DFT results

PBE+U run on triclinic F₉Fe₂O₃V₂ (P1, #1) finished: net magnetic moment μ = 0.06 μB/atom